Simulation summary

formula  symmetry  functional  absorption cross section per unit volume of a small sphere in water from 400 to 700 nm [μm²/μm³]  absorption cross section per unit volume of a small sphere in water from 700 to 1350 nm [μm²/μm³]
tetragonal Sr2NiSbN  P4/mmm, No. 123  DFT (r2SCAN)  21  3.1
orthorhombic Ti3Rh  Immm, No. 71  DFT (r2SCAN)  14  3.5
ThPd6Hg  P4/mmm  DFT (r2SCAN)  11  5.9
tetragonal Ni6SnSb  P4/mmm, No. 123  DFT (r2SCAN)  21  2.9
Y5ScAl6  Immm  DFT (r2SCAN)  12  3.0
Y2Ni12Si7  P-6  DFT (r2SCAN)  20  5.8
orthorhombic RuCu5Zn6  Immm, No. 71  DFT (r2SCAN)  22  3.4
cubic La6Mg23As  Fm-3m, No. 225  DFT (r2SCAN)  19  3.9
tetragonal BaAg6Bi2  P4/mmm, No. 123  r2SCAN+rVV10  15  9.2
ZrIr5Al4  P4/mmm  DFT (r2SCAN)  14  8.2
MgRhZn  Imma  DFT (r2SCAN)  22  6.1
tetragonal FeBON  P4/nmm, No. 129  DFT (r2SCAN)  12  3.7
rhombohedral Ca4AuInPb2  R-3m, No. 166  DFT (r2SCAN)  29  3.3
tetragonal Ta8Rh  I4/mmm, No. 139  DFT (r2SCAN)  14  3.8
tetragonal Mg3Rh5B2  P4/mbm, No. 127  DFT (r2SCAN)  21  6.0
cubic TaWCr2  Fm-3m, No. 225  DFT (r2SCAN)  8.4  4.8